{"compound": "thulium copper germanide (Tm3Cu4Ge4)", "space_group": "Immm, orthorhombic", "method": "r²SCAN", "bulk modulus [GPa]": 113}
{"compound": "thallium bismuth indium sulfide (Tl4Bi3InS8)", "space_group": "R-3m, rhombohedral", "method": "r2SCAN+rVV10", "mean Bader charge (Tl) [e]": 0.61, "mean Bader charge (Bi) [e]": 1.35, "mean Bader charge (In) [e]": 1.42, "mean Bader charge (S) [e]": -0.99}
{"compound": "Sr2SiO4", "space_group": "P21/m, monoclinic", "method": "r²SCAN", "field gradient Vzz (Si) [×10²¹ V/m²]": -2.48, "field gradient's asymmetry (Si)": 0.76}
{"compound": "RaSO4", "space_group": "Pnma", "method": "r²SCAN", "nearest neighbours (S–O) [Å]": 1.47, "nearest neighbours (Ra–O) [Å]": 2.88}
{"compound": "CaZnMnF6", "space_group": "P-31c", "method": "r2SCAN+U", "electron mass (in the ab plane) [m_e]": 0.53, "electron mass (along c) [m_e]": 0.57}
{"compound": "thallium cerium selenide (Tl2CeSe3)", "space_group": "C2/m, monoclinic", "method": "r2SCAN+rVV10", "electrons per atom (filled shells, Tl 6s)": 1.9, "band centre from the valence band top (filled shells, Tl 6s) [eV]": -4.27, "electrons per atom (filled shells, Tl 6p)": 1.0, "electrons per atom (filled shells, Ce 5d)": 2.1, "electrons per atom (filled shells, Ce 4f)": 1.0, "band centre from the valence band top (filled shells, Ce 4f) [eV]": -1.05}
{"compound": "rubidium thallium titanium bromide (RbTl2TiBr6)", "space_group": "P-1, triclinic", "method": "r2SCAN+U+rVV10 shifted to the HSE06 gap", "refractive index at 589 nm (at 27° from b)": 2.00, "refractive index at 589 nm (at 56° from a)": 2.02, "refractive index at 589 nm (at 34° from a)": 2.03}
{"compound": "bismuth indium telluride (BiIn2Te4)", "space_group": "I4/m, tetragonal", "method": "r2SCAN+rVV10", "energy above hull [meV/atom]": 78, "cohesive energy [eV/atom]": 2.85, "density [g/cm³]": 6.30, "formation energy with spin-orbit coupling [eV/atom]": -0.280}